formula & case & theory & remark & ground-state IAO charge of O [e] \\
\hline
orthorhombic Hf0.5Zr0.5O2(100) film on an amorphous SiO2 substrate & O atom (bonded to 2 Hf at 2.11 to 2.27 Å and 2 Zr at 2.15 to 2.22 Å; 2.5 Å from the defect's centre; 5.0 Å into the orthorhombic Hf0.5Zr0.5O2 from the interface) at an O vacancy (charge 0; 5.7 Å into the orthorhombic Hf0.5Zr0.5O2 from the interface) in a stack & HSE & one small model of the interface; the alloy is an ordered stand-in & -0.79 \\